With DFT (PBEsol), we obtain for AlB2-type VB2 an elastic Debye temperature of 1160 K. Experimentally, VB2 (P6/mmm) has a Debye temperature of 693 K (calorimetric, low-temperature heat capacity). Calculations on TiHfCAs (P3m1) with DFT (PBEsol) yield an elastic Debye temperature of 239.8 K. Calculations on CuAu-ordered Ga0.5Al0.5As with GFN1-xTB (tight binding) yield an elastic Debye temperature of 299.8 K. Calculations on AlB2-type NbB2 (P6/mmm) with DFT (PBEsol) yield an elastic Debye temperature of 883.5 K. Experimentally, it has a Debye temperature of 606 K (calorimetric, low temperature, acoustic modes only convention, low-temperature heat capacity). With DFT (PBEsol), we obtain for KAgBr2 (P4/mmm) an elastic Debye temperature of 163.0 K. With DFT (PBEsol), we obtain for tetragonal NbMo2Al (P4/mmm) an elastic Debye temperature of 411.2 K. With DFT (PBEsol), we obtain for hexagonal GaN (-2% strain applied along the [0001] axis) an elastic Debye temperature of 613.8 K. As measured, unstrained GaN (P63mc) has a Debye temperature of 600 K (298 K). With DFT (PBEsol), we obtain for tetragonal TiRhAl2 (P4/mmm) an elastic Debye temperature of 467.9 K. Calculations on gamma-TiAl (P4/mmm) (P = 2 GPa) with DFT (PBEsol) yield an elastic Debye temperature of 567.0 K. Calculations on monoclinic TaSb2 (C2/m) with DFT (PBEsol) yield an elastic Debye temperature of 320.8 K. With DFT (PBEsol), we obtain for trigonal ZrTaCN (P3m1) an elastic Debye temperature of 579.8 K. With DFT (PBEsol), we obtain for cubic ordered Ba0.75Ca0.25S (Pm-3m) an elastic Debye temperature of 280.9 K. With DFT (PBEsol), we obtain for Ga2PAs (P-4m2) an elastic Debye temperature of 377.7 K. Calculations on cubic ordered Zn0.25Cd0.75O (Pm-3m) with DFT (PBEsol) yield an elastic Debye temperature of 371.5 K. Calculations on hexagonal NiSe (P6_3/mmc) (same cell size and shape as NiS) with DFT (PBEsol) yield an elastic Debye temperature of 310.9 K. Calculations on fcc Pt with r2SCAN meta-GGA yield an elastic Debye temperature of 206.0 K. When Pt (Fm-3m) is measured, the Debye temperature is 225 K.